crystal  space group  case  method  remark  result
GdLu2H3O3  P-6  -  HSE06 hybrid DFT  the magnetic order is undecided  magnetization M 0.00 μB/atom
ordered SnTe0.5Se0.5(21-34) slab  R3m  -  r²SCAN+rVV10  -  surface energy 0.38 J/m²
Al3UMo4O20  P-1  -  r²SCAN+U  -  volume per atom 15.0 Å3/atom
Nb15MnC16  Im-3m  -  DFT (PBEsol)  -  B_0 313 GPa
VIO5  P2_1  -  r²SCAN+rVV10  -  shear modulus 23 GPa; E 55 GPa
LiMg4AlV4O10  P-1  -  r²SCAN+U  -  formation energy -2.66 eV/atom
Zn2Ge3O8  P4332  O vacancy  the study of a defect (r²SCAN, against HSE06's band edges)  -  E_f(defect) at E_F = (E_V + E_C)/2 for the most favorable chemical potentials 0.89 eV
Ag32O16N15S8Cl  P1  -  r²SCANh  -  calculated band-gap energy 1.76 eV
W2NiPt3  Pmmn  (110) surface  PET-MAD, on structures that it relaxed and DFT didn't  on (110), O next to W, H to Pt and W  H2O dissociation barrier from the adsorbed state, with energies and relaxed structures from a machine-learned interatomic potential 0.49 eV; E_TS for H2O dissociation (relaxed and evaluated with an ML potential) -0.45 eV
Zr18O4N17(001) slab  C2/m  -  r2SCAN meta-GGA  -  work function φ 4.64 eV
ordered BeSe0.375S0.625(102) slab  P-4  -  r2SCAN meta-GGA  -  surface energy 0.64 J/m²
YWN3  R3c  ion: Cu, by: interstitial, directions: 1  a search for hops corrected in HSE06 (with a learned potential, which alone relaxed some or all structures)  -  lowest barrier to long-range interstitial Cu migration with the HSE06 hybrid functional 0.89 eV